Relaxed structures from a DFT study of these cases:
- C on Si's site with added H near the interface of pseudomorphic Si0.75Ge0.25 on Si(001)
- C on Si's site near the interface of pseudomorphic Si0.75Ge0.25 on Si(001)

They can include metastable forms and reference structures, such as a clean host or a free molecule. Learned potentials proposed many of the starting structures, and made any amorphous part.

A periodic cell (CGe30HSi209, net moment 1 μB), relaxed in r2SCAN:
241
Lattice="12.174 0 0 0 12.174 0 0 0 32.9198" pbc="T T T"
Si 7.925 0.599 0.698
Si 11.575 1.86 0.699
Si 3.049 3.034 0.718
Si 6.689 4.287 0.699
Ge 10.352 5.475 0.728
Si 1.84 6.691 0.719
Si 5.477 7.928 0.715
Ge 9.129 9.137 0.723
Ge 0.637 10.314 0.7
Si 4.28 11.566 0.719
Ge 0.031 0.035 2.095
Si 3.678 1.216 2.087
Ge 7.322 2.443 2.095
Si 10.979 3.632 2.123
Si 2.42 4.854 2.07
Si 6.116 6.111 2.065
Si 9.762 7.313 2.131
Si 1.247 8.49 2.123
Si 4.868 9.743 2.097
Si 8.488 10.98 2.103
Si 7.922 6.713 3.448
Si 1.888 0.609 3.475
Si 5.484 1.797 3.476
Si 9.172 3.023 3.496
Si 0.62 4.277 3.471
Ge 4.261 5.501 3.451
Si 11.596 7.9 3.486
Si 3.057 9.148 3.489
Si 6.68 10.356 3.474
Ge 10.329 11.578 3.505
Si 7.31 8.521 4.802
Si 11.01 9.726 4.834
Si 6.101 0.003 4.861
Si 9.729 1.235 4.92
Ge 1.24 2.433 4.87
Ge 4.882 3.629 4.888
Ge 8.545 4.88 4.862
Si 0.023 6.082 4.865
Si 3.628 7.324 4.856
Si 2.493 10.99 4.859
Si 1.84 6.686 6.243
Ge 5.495 7.888 6.224
Ge 9.162 9.11 6.188
Si 7.891 0.622 6.261
Si 11.569 1.817 6.262
Si 3.049 3.053 6.303
Si 6.72 4.255 6.274
Si 10.398 5.47 6.253
Ge 0.652 10.364 6.255
Si 4.287 11.637 6.251
Si 7.302 2.44 7.637
Si 10.997 3.646 7.618
Si 2.448 4.88 7.64
Si 6.091 6.049 7.641
Si 9.761 7.288 7.59
Si 1.255 8.494 7.625
Ge 4.898 9.785 7.63
Si 0.013 0.029 7.66
Si 3.685 1.261 7.678
Ge 8.533 10.947 7.663
Si 7.939 6.718 8.921
Si 1.846 0.625 9.013
Si 9.171 2.989 8.951
Si 0.627 4.264 9.009
Si 4.274 5.453 9.017
Ge 11.574 7.928 9.009
Si 10.379 11.579 9.042
Si 5.51 1.901 9.067
Ge 3.06 9.121 9.065
Si 6.703 10.306 9.073
Si 8.789 4.946 10.122
Ge 6.111 0.017 10.402
Si 9.722 1.216 10.389
Si 1.238 2.443 10.37
Si 0.073 6.094 10.379
Si 10.95 9.764 10.42
Si 2.383 10.973 10.397
Si 4.845 3.708 10.487
Ge 3.736 7.239 10.5
Ge 7.281 8.422 10.482
H 7.546 4.793 11.195
Ge 10.391 5.547 11.74
Si 7.909 0.71 11.801
Ge 11.579 1.799 11.756
Si 3.019 3.027 11.782
Si 1.832 6.668 11.802
Si 9.12 9.19 11.784
Si 0.599 10.334 11.782
Ge 4.235 11.513 11.786
Si 5.567 7.612 12.029
Si 6.316 4.457 12.213
Si 9.559 7.316 13.123
Si 1.185 8.498 13.133
Si 3.62 1.201 13.16
Si 7.27 2.53 13.203
Ge 10.977 3.675 13.179
Si 2.522 4.881 13.157
C 6.01 6.086 13.242
Ge 4.874 9.611 13.207
Si 8.488 11.017 13.156
Si 12.17 12.132 13.169
Si 7.611 6.614 14.345
Si 4.459 5.571 14.387
Si 1.817 0.57 14.521
Si 9.103 3.092 14.549
Si 0.687 4.281 14.524
Ge 11.459 7.913 14.498
Si 10.329 11.559 14.515
Ge 5.455 1.81 14.569
Si 2.972 9.095 14.562
Si 6.7 10.356 14.555
Si 8.429 4.921 15.841
Si 7.252 8.466 15.832
Ge 9.706 1.224 15.907
Ge 1.222 2.424 15.91
Si 4.885 3.737 15.866
Ge 12.167 6.073 15.92
Si 3.671 7.279 15.868
Si 10.91 9.759 15.908
Si 2.407 10.939 15.904
Si 6.062 12.133 15.947
Si 10.268 5.485 17.241
Si 9.083 9.087 17.225
Si 7.867 0.59 17.301
Si 11.545 1.833 17.302
Si 3.077 3.095 17.257
Si 6.682 4.268 17.273
Si 1.86 6.691 17.271
Si 5.456 7.926 17.259
Si 0.577 10.349 17.262
Si 4.224 11.55 17.28
Si 3.653 1.24 18.611
Si 7.282 2.437 18.638
Si 10.905 3.668 18.621
Si 2.425 4.875 18.646
Si 6.07 6.098 18.626
Si 9.718 7.304 18.625
Si 1.218 8.523 18.617
Si 4.847 9.735 18.641
Si 8.49 10.919 18.617
Si 12.155 12.17 18.638
Si 1.819 0.625 19.977
Si 5.463 1.828 20
Si 9.107 3.04 20.001
Si 0.576 4.272 19.979
Si 4.252 5.486 20.001
Si 7.895 6.7 19.994
Si 11.559 7.909 19.975
Si 3.026 9.133 20
Si 6.676 10.341 20
Si 10.323 11.545 19.981
Si 9.72 1.204 21.348
Si 1.194 2.443 21.342
Si 10.949 9.731 21.348
Si 2.428 10.971 21.349
Si 6.077 0 21.358
Si 4.856 3.657 21.36
Si 8.504 4.871 21.357
Si 12.16 6.091 21.352
Si 3.639 7.308 21.363
Si 7.291 8.52 21.363
Si 7.902 0.606 22.72
Si 11.549 1.821 22.708
Si 3.023 3.049 22.711
Si 6.683 4.262 22.723
Si 10.335 5.479 22.715
Si 1.812 6.697 22.719
Si 5.466 7.914 22.725
Si 9.124 9.128 22.717
Si 0.6 10.354 22.709
Si 4.251 11.569 22.719
Si 12.165 0.002 24.078
Si 3.64 1.224 24.076
Si 7.297 2.434 24.081
Si 10.946 3.65 24.075
Si 2.423 4.872 24.081
Si 6.078 6.088 24.085
Si 9.732 7.304 24.082
Si 1.21 8.528 24.077
Si 4.862 9.744 24.082
Si 8.517 10.956 24.082
Si 1.817 0.612 25.441
Si 5.469 1.827 25.439
Si 9.124 3.043 25.443
Si 0.599 4.261 25.441
Si 4.252 5.478 25.443
Si 7.908 6.695 25.445
Si 11.56 7.916 25.442
Si 3.036 9.134 25.441
Si 6.69 10.348 25.444
Si 10.343 11.568 25.445
Si 6.081 0.002 26.804
Si 9.737 1.221 26.81
Si 1.214 2.439 26.807
Si 4.866 3.653 26.804
Si 8.518 4.868 26.807
Si 12.169 6.089 26.805
Si 3.647 7.308 26.802
Si 7.304 8.523 26.806
Si 10.954 9.742 26.807
Si 2.431 10.962 26.804
Si 7.908 0.611 28.168
Si 11.565 1.832 28.173
Si 3.043 3.046 28.168
Si 6.691 4.259 28.169
Si 10.344 5.477 28.169
Si 1.825 6.7 28.166
Si 5.477 7.911 28.163
Si 9.13 9.134 28.17
Si 0.609 10.351 28.167
Si 4.257 11.568 28.169
Si 0.007 0.004 29.53
Si 3.655 1.223 29.535
Si 7.302 2.434 29.535
Si 10.96 3.657 29.541
Si 2.439 4.876 29.529
Si 6.082 6.086 29.529
Si 9.736 7.303 29.529
Si 1.222 8.526 29.531
Si 4.874 9.738 29.523
Si 8.524 10.962 29.532
Si 1.832 0.612 30.897
Si 5.479 1.828 30.905
Si 9.129 3.042 30.897
Si 0.621 4.27 30.896
Si 4.261 5.481 30.901
Si 7.906 6.697 30.889
Si 11.566 7.91 30.884
Si 3.057 9.128 30.892
Si 6.696 10.35 30.89
Si 10.355 11.575 30.89
Si 8.503 4.868 32.247
Si 7.282 8.518 32.249
Si 10.96 9.739 32.229
Si 2.479 10.963 32.245
Si 9.751 1.221 32.267
Si 1.229 2.443 32.259
Si 4.866 3.655 32.269
Si 0.026 6.101 32.257
Si 3.657 7.307 32.271
Si 6.097 12.172 32.263

A periodic cell (CGe30HSi209, net moment 1 μB), relaxed in r2SCAN:
241
Lattice="12.174 0 0 0 12.174 0 0 0 32.9198" pbc="T T T"
Si 7.921 0.598 0.699
Si 11.568 1.854 0.705
Si 3.042 3.034 0.721
Si 6.684 4.287 0.699
Ge 10.346 5.474 0.727
Si 1.834 6.691 0.72
Si 5.474 7.929 0.715
Ge 9.124 9.137 0.725
Ge 0.631 10.312 0.703
Si 4.271 11.569 0.726
Ge 0.019 0.028 2.104
Si 3.663 1.219 2.097
Ge 7.317 2.443 2.093
Si 10.972 3.632 2.122
Si 2.414 4.856 2.071
Si 6.113 6.111 2.064
Si 9.757 7.311 2.131
Si 1.238 8.487 2.124
Si 4.865 9.745 2.099
Si 8.482 10.98 2.106
Ge 4.257 5.501 3.448
Si 7.917 6.712 3.45
Si 1.867 0.617 3.489
Si 5.479 1.798 3.475
Si 9.165 3.025 3.497
Si 0.61 4.282 3.47
Si 11.587 7.899 3.49
Si 3.051 9.147 3.484
Si 6.678 10.358 3.479
Ge 10.317 11.569 3.52
Si 7.305 8.519 4.806
Si 6.097 0.008 4.865
Si 9.72 1.239 4.923
Ge 1.211 2.448 4.887
Ge 4.883 3.63 4.884
Ge 8.538 4.88 4.868
Si 0.013 6.082 4.871
Si 3.626 7.325 4.852
Si 10.991 9.711 4.854
Si 2.484 10.987 4.853
Si 1.837 6.687 6.233
Ge 5.491 7.887 6.223
Ge 9.144 9.086 6.218
Ge 0.644 10.366 6.25
Si 4.279 11.63 6.242
Si 7.888 0.633 6.267
Si 11.531 1.847 6.292
Si 3.047 3.05 6.288
Si 6.714 4.257 6.281
Si 10.388 5.47 6.265
Si 0.018 0.046 7.641
Si 2.45 4.877 7.619
Si 6.091 6.057 7.647
Si 9.734 7.256 7.628
Si 1.251 8.495 7.613
Ge 4.899 9.785 7.627
Si 3.68 1.254 7.66
Si 7.308 2.449 7.651
Si 10.938 3.668 7.676
Ge 8.533 10.954 7.659
Si 1.849 0.629 9.002
Si 5.5 1.893 9.043
Si 0.638 4.258 8.984
Si 4.268 5.44 9.004
Si 7.919 6.661 8.992
Ge 11.573 7.925 8.998
Si 10.39 11.612 9.013
Si 9.092 3.072 9.061
Ge 3.056 9.118 9.054
Si 6.705 10.318 9.069
Si 0.071 6.073 10.347
Ge 6.123 0.028 10.393
Si 9.73 1.234 10.382
Si 1.264 2.452 10.363
Si 8.423 4.898 10.443
Si 10.983 9.802 10.375
Si 2.399 10.979 10.382
Si 4.9 3.705 10.46
Ge 3.73 7.231 10.48
Ge 7.288 8.437 10.468
Ge 11.596 1.812 11.749
Ge 10.375 5.495 11.676
Si 9.151 9.255 11.716
Si 7.93 0.703 11.794
Si 3.059 3.033 11.761
Si 1.826 6.655 11.789
Si 0.62 10.347 11.768
Ge 4.252 11.513 11.772
Si 6.593 4.523 11.955
Si 5.58 7.598 11.992
Si 9.911 7.438 12.934
Si 3.637 1.204 13.145
Si 7.293 2.558 13.134
Si 2.534 4.872 13.143
C 6.017 6.039 13.144
Si 1.264 8.521 13.111
Ge 10.992 3.687 13.181
Ge 4.913 9.607 13.183
Si 8.518 11.022 13.153
Si 0.018 12.142 13.158
H 8.62 6.971 13.71
Si 4.497 5.549 14.358
Si 1.837 0.573 14.511
Ge 5.485 1.827 14.529
Si 9.105 3.079 14.524
Si 0.706 4.274 14.513
Ge 11.59 7.958 14.516
Si 6.724 10.358 14.537
Si 10.355 11.567 14.508
Si 7.224 6.469 14.619
Si 3.029 9.105 14.553
Si 3.703 7.265 15.836
Ge 9.714 1.225 15.901
Ge 1.231 2.419 15.904
Si 4.897 3.726 15.853
Si 8.417 4.86 15.87
Ge 0.012 6.062 15.911
Si 7.222 8.486 15.858
Si 10.929 9.773 15.908
Si 2.426 10.94 15.893
Si 6.079 12.145 15.916
Si 3.088 3.086 17.245
Si 10.273 5.485 17.226
Si 9.096 9.078 17.212
Si 7.874 0.585 17.292
Si 11.552 1.833 17.296
Si 6.673 4.232 17.294
Si 1.883 6.687 17.251
Si 5.441 7.931 17.274
Si 0.595 10.355 17.261
Si 4.243 11.556 17.264
Si 3.661 1.235 18.607
Si 10.911 3.668 18.613
Si 2.438 4.871 18.634
Si 6.076 6.091 18.62
Si 9.725 7.298 18.618
Si 1.232 8.519 18.604
Si 4.84 9.745 18.649
Si 8.496 10.911 18.605
Si 12.163 12.172 18.636
Si 7.281 2.411 18.657
Si 1.826 0.624 19.975
Si 5.461 1.813 20.012
Si 9.113 3.034 19.998
Si 0.585 4.271 19.969
Si 4.259 5.482 19.998
Si 7.9 6.693 19.988
Si 11.569 7.904 19.963
Si 3.023 9.138 20.005
Si 6.681 10.337 19.996
Si 10.327 11.541 19.973
Si 9.727 1.199 21.344
Si 1.199 2.443 21.337
Si 12.166 6.089 21.345
Si 10.953 9.727 21.339
Si 4.86 3.652 21.36
Si 8.509 4.866 21.353
Si 3.642 7.307 21.358
Si 7.294 8.515 21.358
Si 2.424 10.971 21.353
Si 6.078 12.162 21.363
Si 7.906 0.603 22.718
Si 11.554 1.818 22.705
Si 3.025 3.048 22.71
Si 6.687 4.258 22.72
Si 10.34 5.477 22.709
Si 1.815 6.696 22.715
Si 5.469 7.911 22.721
Si 9.128 9.124 22.711
Si 0.597 10.352 22.71
Si 4.251 11.56 22.721
Si 12.164 0 24.078
Si 3.641 1.22 24.074
Si 7.3 2.431 24.08
Si 10.949 3.648 24.071
Si 2.424 4.87 24.079
Si 6.08 6.085 24.083
Si 9.734 7.3 24.078
Si 1.21 8.525 24.075
Si 4.862 9.736 24.084
Si 8.52 10.951 24.078
Si 1.818 0.609 25.44
Si 5.47 1.825 25.438
Si 9.126 3.041 25.441
Si 0.599 4.259 25.439
Si 4.253 5.476 25.442
Si 7.909 6.693 25.442
Si 11.559 7.914 25.44
Si 3.035 9.129 25.442
Si 6.692 10.345 25.442
Si 10.342 11.566 25.444
Si 6.081 -0.001 26.802
Si 9.736 1.219 26.809
Si 1.213 2.436 26.805
Si 4.865 3.65 26.803
Si 8.517 4.866 26.806
Si 12.168 6.087 26.805
Si 3.646 7.303 26.803
Si 7.303 8.52 26.805
Si 10.954 9.74 26.806
Si 2.431 10.958 26.803
Si 7.906 0.609 28.167
Si 11.564 1.829 28.172
Si 3.042 3.044 28.168
Si 6.69 4.257 28.169
Si 10.343 5.475 28.169
Si 1.823 6.696 28.167
Si 5.475 7.91 28.162
Si 9.128 9.132 28.17
Si 0.608 10.349 28.167
Si 4.256 11.566 28.168
Si 0.004 0.002 29.53
Si 3.652 1.22 29.535
Si 7.299 2.432 29.535
Si 10.957 3.654 29.54
Si 2.436 4.873 29.531
Si 6.079 6.084 29.529
Si 9.733 7.302 29.528
Si 1.22 8.524 29.531
Si 4.872 9.736 29.524
Si 8.52 10.961 29.533
Si 1.828 0.61 30.899
Si 5.475 1.827 30.906
Si 9.126 3.04 30.897
Si 0.616 4.266 30.898
Si 4.257 5.481 30.902
Si 7.903 6.697 30.888
Si 11.563 7.908 30.885
Si 3.053 9.127 30.893
Si 6.691 10.351 30.892
Si 10.352 11.573 30.89
Si 8.499 4.868 32.245
Si 7.279 8.518 32.249
Si 10.955 9.737 32.23
Si 2.474 10.962 32.249
Si 9.746 1.219 32.267
Si 1.223 2.438 32.264
Si 4.86 3.655 32.27
Si 0.021 6.099 32.256
Si 3.653 7.307 32.273
Si 6.089 12.172 32.267

A periodic cell (CGe30HSi209, net moment 1 μB), relaxed in r2SCAN:
241
Lattice="12.174 0 0 0 12.174 0 0 0 32.9198" pbc="T T T"
Si 7.92 0.585 0.698
Si 11.565 1.842 0.701
Si 3.039 3.019 0.718
Si 6.682 4.273 0.697
Ge 10.343 5.461 0.724
Si 1.829 6.671 0.71
Si 5.471 7.912 0.709
Ge 9.124 9.121 0.718
Ge 0.631 10.297 0.695
Si 4.274 11.551 0.716
Ge 0.018 0.011 2.095
Si 3.667 1.198 2.084
Ge 7.312 2.428 2.094
Si 10.967 3.616 2.119
Si 2.407 4.838 2.067
Si 6.107 6.094 2.062
Si 9.753 7.296 2.128
Si 1.23 8.463 2.11
Si 4.86 9.722 2.09
Si 8.482 10.96 2.098
Ge 4.251 5.477 3.445
Si 7.914 6.691 3.446
Si 1.876 0.586 3.471
Si 5.473 1.775 3.473
Si 9.163 3.003 3.494
Si 0.605 4.26 3.469
Si 11.585 7.879 3.486
Si 3.042 9.109 3.465
Si 6.676 10.33 3.466
Ge 10.321 11.542 3.51
Si 3.617 7.298 4.849
Si 7.3 8.496 4.802
Si 2.468 10.939 4.825
Si 6.092 12.147 4.848
Si 9.723 1.208 4.91
Ge 1.226 2.414 4.865
Ge 4.871 3.607 4.884
Ge 8.536 4.859 4.863
Si 0.008 6.064 4.869
Si 10.99 9.687 4.855
Si 7.888 0.589 6.245
Si 1.831 6.662 6.238
Ge 5.485 7.858 6.216
Ge 9.14 9.058 6.216
Si 4.262 11.565 6.199
Si 11.558 1.79 6.258
Si 3.035 3.029 6.296
Si 6.711 4.228 6.269
Si 10.385 5.447 6.263
Ge 0.646 10.332 6.255
Si 3.646 1.174 7.597
Si 7.309 2.405 7.615
Si 10.992 3.616 7.614
Si 2.438 4.864 7.642
Si 6.087 6.028 7.636
Si 9.723 7.233 7.636
Si 1.247 8.464 7.63
Ge 4.887 9.75 7.622
Si 0.008 0.003 7.652
Ge 8.523 10.921 7.662
Si 5.471 1.78 8.942
Si 1.841 0.606 9.002
Si 9.166 2.982 8.952
Si 0.616 4.25 9.011
Si 4.272 5.433 9.01
Si 7.901 6.633 8.994
Ge 11.562 7.898 9.012
Si 10.38 11.55 9.03
Ge 3.058 9.089 9.071
Si 6.693 10.269 9.067
Si 4.841 3.567 10.317
Si 8.551 4.799 10.287
Si 9.743 1.193 10.368
Si 1.267 2.443 10.37
Si 0.016 6.062 10.397
Si 10.954 9.743 10.418
Si 2.384 10.961 10.39
Ge 6.119 12.163 10.382
Ge 3.734 7.215 10.527
Ge 7.267 8.406 10.495
Si 6.791 3.94 11.489
Ge 11.597 1.796 11.746
Ge 10.303 5.502 11.746
Si 7.963 0.586 11.78
Si 3.062 3.061 11.77
Si 1.798 6.668 11.801
Si 9.135 9.138 11.78
Si 0.599 10.336 11.778
Ge 4.223 11.565 11.772
Si 5.53 7.74 12.079
H 6.272 5.521 12.82
Si 7.358 2.408 13.122
Si 9.563 7.301 13.147
Si 1.186 8.511 13.137
Si 3.622 1.242 13.151
Ge 11.005 3.676 13.175
Si 2.567 4.923 13.157
Ge 4.851 9.715 13.222
Si 8.522 10.943 13.157
Si 0.006 12.138 13.165
C 5.976 6.406 13.443
Si 1.822 0.6 14.515
Ge 5.48 1.881 14.518
Si 9.108 3.115 14.521
Si 0.719 4.302 14.511
Si 4.45 5.692 14.452
Si 7.622 6.758 14.452
Ge 11.462 7.932 14.502
Si 10.338 11.572 14.514
Si 2.964 9.138 14.57
Si 6.703 10.404 14.567
Si 4.905 3.796 15.845
Si 8.422 4.954 15.827
Si 6.074 0.034 15.926
Ge 9.708 1.253 15.897
Ge 1.232 2.45 15.907
Ge 0.004 6.09 15.915
Si 3.646 7.348 15.916
Si 7.271 8.569 15.913
Si 10.922 9.784 15.916
Si 2.407 10.98 15.91
Si 3.097 3.124 17.238
Si 10.27 5.502 17.228
Si 7.876 0.628 17.301
Si 11.549 1.86 17.295
Si 6.691 4.299 17.274
Si 1.845 6.725 17.294
Si 5.457 7.97 17.288
Si 9.109 9.15 17.27
Si 0.583 10.38 17.271
Si 4.24 11.592 17.266
Si 12.157 0.028 18.641
Si 3.662 1.273 18.606
Si 7.289 2.469 18.642
Si 10.91 3.692 18.618
Si 2.434 4.896 18.641
Si 6.074 6.127 18.632
Si 9.725 7.324 18.624
Si 1.212 8.557 18.633
Si 8.501 10.972 18.642
Si 4.85 9.784 18.652
Si 1.825 0.653 19.973
Si 5.469 1.853 20.001
Si 9.113 3.066 20.004
Si 0.583 4.292 19.974
Si 4.256 5.508 20.003
Si 7.902 6.723 19.996
Si 11.556 7.931 19.985
Si 3.028 9.165 20.006
Si 6.681 10.373 20.011
Si 10.332 11.584 19.999
Si 1.197 2.465 21.343
Si 6.078 0.027 21.366
Si 9.725 1.236 21.361
Si 4.859 3.678 21.363
Si 8.508 4.894 21.36
Si 12.165 6.11 21.352
Si 3.642 7.332 21.362
Si 7.293 8.543 21.365
Si 10.946 9.755 21.353
Si 2.426 10.999 21.352
Si 7.904 0.627 22.727
Si 11.556 1.843 22.716
Si 3.025 3.066 22.712
Si 6.687 4.278 22.724
Si 10.34 5.496 22.717
Si 1.816 6.715 22.718
Si 5.469 7.931 22.725
Si 9.123 9.147 22.722
Si 0.6 10.373 22.712
Si 4.251 11.588 22.722
Si 12.163 0.017 24.081
Si 3.638 1.24 24.079
Si 7.296 2.451 24.086
Si 10.948 3.668 24.08
Si 2.424 4.887 24.081
Si 6.078 6.103 24.086
Si 9.733 7.318 24.082
Si 1.209 8.543 24.077
Si 4.861 9.758 24.082
Si 8.514 10.972 24.085
Si 1.817 0.622 25.443
Si 5.468 1.838 25.442
Si 9.125 3.053 25.445
Si 0.601 4.273 25.444
Si 4.252 5.488 25.443
Si 7.909 6.704 25.445
Si 11.56 7.926 25.442
Si 3.036 9.143 25.442
Si 6.688 10.358 25.445
Si 10.341 11.578 25.447
Si 6.077 0.009 26.805
Si 9.733 1.228 26.811
Si 1.211 2.446 26.808
Si 4.862 3.66 26.806
Si 8.514 4.875 26.808
Si 12.167 6.097 26.806
Si 3.645 7.314 26.802
Si 7.3 8.529 26.805
Si 10.951 9.749 26.807
Si 2.428 10.968 26.804
Si 7.904 0.613 28.168
Si 11.562 1.833 28.172
Si 3.041 3.048 28.169
Si 6.689 4.26 28.169
Si 10.342 5.479 28.168
Si 1.823 6.701 28.166
Si 5.475 7.913 28.162
Si 9.127 9.135 28.169
Si 0.607 10.352 28.167
Si 4.254 11.57 28.169
Si 0.002 0.003 29.529
Si 3.649 1.222 29.535
Si 7.295 2.433 29.535
Si 10.953 3.655 29.538
Si 2.433 4.873 29.529
Si 6.076 6.085 29.528
Si 9.73 7.302 29.526
Si 1.217 8.525 29.53
Si 4.869 9.736 29.522
Si 8.518 10.961 29.531
Si 1.826 0.605 30.896
Si 5.474 1.822 30.905
Si 9.123 3.035 30.896
Si 0.614 4.259 30.894
Si 4.255 5.474 30.9
Si 7.902 6.691 30.886
Si 11.562 7.902 30.881
Si 3.052 9.12 30.89
Si 6.691 10.344 30.889
Si 10.35 11.569 30.888
Si 8.494 4.86 32.244
Si 0.015 6.088 32.25
Si 7.276 8.508 32.245
Si 10.953 9.729 32.225
Si 2.473 10.953 32.243
Si 9.742 1.212 32.265
Si 1.219 2.431 32.26
Si 4.856 3.646 32.269
Si 3.648 7.297 32.268
Si 6.09 12.163 32.263
